compound  space group  case  theory  result  measured
inverse spinel CuFe2O4  Imma  -  BLYP  cell parameter a 5.805 Å; lattice constant b 5.828 Å; c lattice constant 9.165 Å  -
In₂Au  Fm-3m, No. 225  -  optB86b-vdW  polycrystalline shear modulus G 18.4 GPa; effective isotropic Young modulus Y 50.1 GPa; Poisson's ratio of a randomly oriented polycrystal 0.363; second-order elastic constant C11 83.6 GPa; second-order elastic constant C12 49.4 GPa; second-order elastic constant C13 49.4 GPa  -
Sn₂ZnSr₂OS₆  P-42₁m, No. 113  on the r2SCAN structure  CAM-B3LYP  calculated energy gap 5.9 eV  band gap 3.52 eV (tetragonal)
chalcopyrite CdSnP2  I-42d  on the r2SCAN+rVV10 structure  PBEsol with ACBN0's U's  calculated energy gap 1.1 eV  band gap 1.17 eV (chalcopyrite, direct, lowest interband transition A)